Computed values

formula  symmetry  method  lowest plasma frequency ωp along any direction [eV]  largest principal value of the plasma frequency tensor [eV]  square root of the Fermi-surface average of v_F² [10⁵ m/s]  resistivity × mean free path (ρλ) [10⁻¹⁶ Ω m²]  ρ0λ along the optimal transport axis [10⁻¹⁶ Ω m²]  worst-axis ρλ product [10⁻¹⁶ Ω m²]
Pa-Ru-Sn compound PaRuSn  #62  PBEsol  2.09  3.92  2.57  16.1  9.2  28.6
CaNi₂As₂ (calcium nickel arsenide)  #139  PBE  4.15  5.67  5.41  12.4  9.4  14.6